At the r2SCAN+rVV10 level, the reaction Cu(hfac)2 → C10HCuF12O4* + H* (by C-H scission; Cu(hfac)2 = bis(hexafluoroacetylacetonato)copper) on bare Ru(0001) slab (in-plane cell area 1.57 nm²) shows a C–H separation at the saddle point for the bond that breaks of 1.28 Å, a lower bound on the imaginary frequency of the transition state of 440 1/cm and a zero-point vibrational energy (ZPVE) correction to the transition-state energy vs separated reactants of -0.31 eV.